First-principles data

Formula, Case, Functional, Remark, Result
Ir(111) with a quarter monolayer of O adsorbed at fcc hollows in a (2×2) pattern, "C atom (bonded to 3 H and N) of intact adsorbed MeNH2, coverage = 0.98/nm2", r2SCAN+rVV10, -, "d_C-H 1.09 Å; d_C-N 1.48 Å; height along the surface normal, measured from the adsorbate-free slab's topmost heavy atom 1.9 Å"
α-cristobalite SiO2(101) slab carrying 4.9 OCH3 per nm² of surface, "C atom (in CH3AlCl; bonded to 3 H and Al) of reacted AlMe2Cl (split into CH3AlCl (on O) and C2H6 (with CH3 from the slab, with no bond to the surface)), coverage = 0.61/nm2", r2SCAN+rVV10, other products may be lower, "d_C-H 1.09 Å; d_C-Al 1.94 Å; height along the surface normal, measured from the adsorbate-free slab's topmost heavy atom 1.2 Å"
"hydroxylated anatase TiO2(001), with 4.7 terminal OH per nm²", "C atom (bonded to 2 H, C and S) of intact adsorbed HexSH, coverage 0.78 per nm²", r2SCAN+rVV10, the real surface's full reconstruction is left out, "d_C-H 1.09 Å; r(C-C) 1.52 Å; d_C-S 1.83 Å; height along the surface normal, measured from the adsorbate-free slab's topmost heavy atom 2.0 Å"
pristine In0.5Ga0.5As (110) facet, "C atom (bonded to 3 H and O) of intact adsorbed MeOH, coverage = 0.69/nm2", r2SCAN+rVV10, the alloy is an ordered stand-in, "d_C-H 1.09 Å; d_C-O 1.44 Å; height along the surface normal, measured from the adsorbate-free slab's topmost heavy atom 2.1 Å"
clean p(2×2)-reconstructed Si0.5Ge0.5(100) surface with asymmetric dimers, "C atom (bonded to 2 H and C, and to Si of the surface) of intact adsorbed C2H4, coverage = 0.82/nm2", r2SCAN+rVV10, one random arrangement of the alloy, "d_C-H 1.09 Å; r(C-C) 1.55 Å; adsorbate–surface C–Si bond length 1.94 Å; height along the surface normal, measured from the adsorbate-free slab's topmost heavy atom 1.4 Å"
β-Si3N4(0001) with 6.0 F and 6.0 NH per nm², "C atom (in C4H10Al; bonded to 3 H and C; one of 2 alike) of reacted AlEt3 (split into C4H10AlF (with F from the slab, on F) and C2H5 (on Si)), coverage = 0.67/nm2", r2SCAN+rVV10, other products may be lower, "d_C-H 1.09 Å; r(C-C) 1.54 Å; height along the surface normal, measured from the adsorbate-free slab's topmost heavy atom 4.4 Å"
(001)-oriented monoclinic ZrO2 after surface hydroxylation (7.5 × 10¹⁴ OH/cm² in bridging sites), "C atom (in C5H7O2; bonded to 3 H and C; one of 2 alike) of reacted acetylacetone (enol) (split into C5H7O2 (on Zr) and H (on O)), coverage = 0.93/nm2", r2SCAN+rVV10, other products may be lower, "d_C-H 1.09 Å; r(C-C) 1.50 Å; height along the surface normal, measured from the adsorbate-free slab's topmost heavy atom 2.3 Å"
amorphous Al2O3 with 7.2 OH per nm², "C atom (in C12H33N4Zr; bonded to 3 H and C; C-C 1.52 Å; one of 3 alike) of reacted Zr(NEtMe)4 (turned into C12H33N4Zr (with H from the slab, on O)), coverage 0.45 per nm²", r2SCAN+rVV10, "one small patch, and a learned potential made the glass; the surface is metastable, as it has a lower form; other products may be lower", "d_C-H 1.09 Å; height along the surface normal, measured from the adsorbate-free slab's topmost heavy atom 3.3 Å"
2H-aluminum nitride, "H-C pair (H_i–C_N), Cs-symmetric defect, net charge +1", r2SCAN, -, C-H bond distance at the defect site 1.101 Å; total spin moment m_spin 1 Bohr magnetons
"hydroxylated wurtzite ZnO(0001), with 5.6 bridging OH per nm²", "C atom (in C9H21O3Ti; bonded to H, O and 2 C; C-O 1.41 Å, C-C 1.52 Å; one of 2 alike) of the adsorbed product of the step O-H* + Ti(OiPr)4 → O-Ti(OiPr)3* + iPrOH, coverage 0.92 per nm²", r2SCAN+rVV10, the slab has an unscreened polarization field; the product may have lower forms, "d_C-H 1.10 Å; height along the surface normal, measured from the adsorbate-free slab's topmost heavy atom 3.5 Å"
"clean Si(111)(2×2), adatom–rest-atom model", "C atom (bonded to 3 H and Si; C-Si 1.87 Å) of intact adsorbed SiMe3(NMe2), coverage = 0.65/nm2", r2SCAN+rVV10, the real surface's full reconstruction is left out, "d_C-H 1.09 Å; height along the surface normal, measured from the adsorbate-free slab's topmost heavy atom 4.7 Å"
pristine Cu2O (111) facet, "C atom (in C2H5Zn; bonded to 2 H, C and Zn) of reacted ZnEt2 (split into C2H5Zn (on Cu and O) and C2H5O (with O from the slab, with no bond to the surface)), coverage = 0.81/nm2", r2SCAN+rVV10, "another termination may be more stable; the surface is metastable, as it has a lower form; includes a rearrangement of the slab; other products may be lower", "d_C-H 1.09 Å; r(C-C) 1.53 Å; d_C-Zn 1.95 Å; height along the surface normal, measured from the adsorbate-free slab's topmost heavy atom 2.4 Å"